DFT results

r2SCAN+rVV10 gives a gain peak (mostly the umbrella of CH3 bonded to Ga) in the infrared difference spectrum (after less before, reacting groups only, field normal to the surface, 20 cm-1 line width) of the step Hf-O-H* + GaMe3 → Hf-O-GaMe2* + CH4 (earlier: HfCl4 binds at O-H and loses Cl as HCl, then H2O replaces the grafted group's Cl with OH, releasing HCl (three times)) on α-cristobalite SiO2(101) with a single-silanol density of 4.9 nm⁻² (1.6 nm² cell) (remark: not checked against measurements; the product may have lower forms) a gain in integrated IR intensity per cell, taken as that of one line of matching height of 7.9 km/mol.